Crystal, Space group, Functional, Remark, Highest optical phonon frequency at Γ [cm^-1]
GeHf₂O₈Zr, No. 121, r²SCAN, without LO-TO splitting, 768